[DFT (r2SCAN)] Pb₄SSe₂Te in #160: volume = 39 Å³ per atom
[r2SCAN+D3(BJ)] SSeSi in #12: volume = 26 Å³ per atom